First-principles data

tetragonal YCuGa2Al4 (space group P4/mmm, No. 123) by HISS → density of electronic states g(E) within roughly 0.2 eV on either side of the Fermi level 0.213 states/eV per atom
WMo2Cr (space group P4/mmm) by DFT (PBEsol) → density of electronic states g(E) within roughly 0.2 eV on either side of the Fermi level 0.629 states/eV per atom, average vF 4.336 10⁵ m/s, GH 123.7 GPa, E_Hill 324.3 GPa, elastic stiffness c11 502.3 GPa, elastic stiffness c12 168.5 GPa
orthorhombic Y2Pd2Ge (space group Immm, No. 71), in the unit cell of La2Pd2Ge by SCAN → density of electronic states g(E) within roughly 0.2 eV on either side of the Fermi level 0.535 states/eV per atom
rhombohedral WC2 (space group R-3m, No. 166) by r2SCAN meta-GGA → density of electronic states g(E) within roughly 0.2 eV on either side of the Fermi level 0.219 states/eV per atom
tetragonal Pb5C4Ge (space group I-4m2, No. 119), (001) biaxial strain, ε∥ = +1%, ε⊥ = 0 by rev-vdW-DF2 → density of electronic states g(E) within roughly 0.2 eV on either side of the Fermi level 0.152 states/eV per atom
rhombohedral Y3Ge2 (space group R-3m, No. 166) by HSEsol → density of electronic states g(E) within roughly 0.2 eV on either side of the Fermi level 0.841 states/eV per atom
cubic SrLaInSn (space group F-43m, No. 216) by DFT-LDA → density of electronic states g(E) within roughly 0.2 eV on either side of the Fermi level 0.715 states/eV per atom, average vF 5.396 10⁵ m/s
Ni2CuAl (space group I4/mmm) by r2SCAN+rVV10 → density of electronic states g(E) within roughly 0.2 eV on either side of the Fermi level 0.305 states/eV per atom, average vF 7.082 10⁵ m/s, direction-averaged ωp 6.173 eV, intraband plasma energy for polarisation parallel to the basal plane 5.120 eV, Drude plasma energy ħω_p along the c axis 7.867 eV, mean ρ0 × λ over crystal directions 9.753 10⁻¹⁶ Ω m²
cubic Hf2RuRh (space group Fm-3m, No. 225) by r2SCAN meta-GGA → density of electronic states g(E) within roughly 0.2 eV on either side of the Fermi level 0.763 states/eV per atom, average vF 4.171 10⁵ m/s
Ba2NiCu (space group R3m) by rSCAN → density of electronic states g(E) within roughly 0.2 eV on either side of the Fermi level 0.983 states/eV per atom, average vF 2.818 10⁵ m/s
rhombohedral GaSnO2 (space group R-3m, No. 166) by DFT (PBEsol) → density of electronic states g(E) within roughly 0.2 eV on either side of the Fermi level 0.103 states/eV per atom, GH 55.93 GPa, E_Hill 147.9 GPa, elastic stiffness c11 240.2 GPa, elastic stiffness c12 110.4 GPa, elastic stiffness c13 48.66 GPa
orthorhombic VNb2TaC4 (space group Pmmm, No. 47) by HSE06 hybrid DFT → density of electronic states g(E) within roughly 0.2 eV on either side of the Fermi level 0.319 states/eV per atom
B2 YAl by HSE06 hybrid DFT → density of electronic states g(E) within roughly 0.2 eV on either side of the Fermi level 0.292 states/eV per atom, average vF 6.754 10⁵ m/s
orthorhombic TiCu3 (space group Pmmn, No. 59), -3% [010] uniaxial strain by DFT (PBEsol) → density of electronic states g(E) within roughly 0.2 eV on either side of the Fermi level 0.664 states/eV per atom, E(ε) − E(0) 5.465 meV/atom, σ_uniaxial (tensile > 0) -4.897 GPa
tetragonal Ti2ZnSb3 (space group P-4m2, No. 115) by PBEsol+SOC → density of electronic states g(E) within roughly 0.2 eV on either side of the Fermi level 0.666 states/eV per atom
rhombohedral ordered ScSi1.5Ge0.5 (space group R-3m, No. 166), in the unit cell of Sc2Al3Ge by DFT (PBEsol) (remark: doubtful) → density of electronic states g(E) within roughly 0.2 eV on either side of the Fermi level 0.905 states/eV per atom
monoclinic La4AsPCl4 (space group C2/m, No. 12) by HSE06+D3(BJ) → density of electronic states g(E) within roughly 0.2 eV on either side of the Fermi level 0.261 states/eV per atom
monoclinic WMo5 (space group C2/m, No. 12) by SOGGA11 (remark: doubtful: the average over energy may be far from the value at the Fermi level itself, and can even change the other way) → density of electronic states g(E) within roughly 0.2 eV on either side of the Fermi level 0.610 states/eV per atom
orthorhombic Mo3Co (space group Cmmm, No. 65) by MVS → density of electronic states g(E) within roughly 0.2 eV on either side of the Fermi level 0.738 states/eV per atom, average vF 4.196 10⁵ m/s
Ti2VB2 (space group P4/mbm) by rev-vdW-DF2 → density of electronic states g(E) within roughly 0.2 eV on either side of the Fermi level 0.950 states/eV per atom
cubic ZrAgAu4 (space group F-43m, No. 216) by DFT-LDA → density of electronic states g(E) within roughly 0.2 eV on either side of the Fermi level 0.560 states/eV per atom
cubic Sc3AlO (space group Pm-3m, No. 221), in the unit cell of Sc3GaO by HISS+SOC → density of electronic states g(E) within roughly 0.2 eV on either side of the Fermi level 0.552 states/eV per atom
tetragonal WRh2Cu (space group I4/mmm, No. 139) by HSEsol → density of electronic states g(E) within roughly 0.2 eV on either side of the Fermi level 0.350 states/eV per atom, average vF 6.992 10⁵ m/s
trigonal TaWSe3Te (space group P3m1, No. 156), (0001) plane strained biaxially by +3% by rSCAN → density of electronic states g(E) within roughly 0.2 eV on either side of the Fermi level 0.465 states/eV per atom
rhombohedral In5NAs3Sb (space group R3m, No. 160) by BEEF-vdW → density of electronic states g(E) within roughly 0.2 eV on either side of the Fermi level 0.106 states/eV per atom
BaZnIn3 (space group I4mm) by DFT-LDA → density of electronic states g(E) within roughly 0.2 eV on either side of the Fermi level 0.353 states/eV per atom
tetragonal Nb3NiMo4 (space group P4/mmm, No. 123) by r2SCAN meta-GGA → density of electronic states g(E) within roughly 0.2 eV on either side of the Fermi level 0.725 states/eV per atom
orthorhombic HfRh (space group Pmma, No. 51) by r2SCAN+SOC → density of electronic states g(E) within roughly 0.2 eV on either side of the Fermi level 0.726 states/eV per atom, average vF 4.870 10⁵ m/s
rhombohedral CrTiCN (space group R3m, No. 160), at a pressure of 7.5 GPa by DFT (PBEsol) → density of electronic states g(E) within roughly 0.2 eV on either side of the Fermi level 0.706 states/eV per atom, average vF 2.173 10⁵ m/s, spin polarisation near the Fermi level 40.69 %, largest local spin magnetic moment μ_spin 0.818 μ_B
orthorhombic CSi3 (space group Pmmn, No. 59) by SCAN → density of electronic states g(E) within roughly 0.2 eV on either side of the Fermi level 0.049 states/eV per atom
tetragonal HfMo2N (space group P4/nmm, No. 129) by WC → density of electronic states g(E) within roughly 0.2 eV on either side of the Fermi level 0.488 states/eV per atom
BiCuO4 (space group Cmmm), +1% biaxial strain in the (001) plane, other dimensions held by HSE06 hybrid DFT → density of electronic states g(E) within roughly 0.2 eV on either side of the Fermi level 0.223 states/eV per atom, E(ε) − E(0) 2.628 meV/atom, direction-averaged in-plane stress σip (positive for tension) 3.565 GPa